Simulation summary

| crystal | symmetry | theory | ΔE_mix vs. P312 CaTiSeO6 and P312 CaSiSeO6 [meV per atom] |
|---|---|---|---|
| monoclinic Ca2TiSiSe2O12 | C2, No. 5 | DFT (PBEsol) | 4.420 |